Computed values

Compound & Symmetry & System & Theory & Work function [eV] \\
\hline
Mg3Pd5 & Pbam & (041) surface plane & r2SCAN & 4.26 \\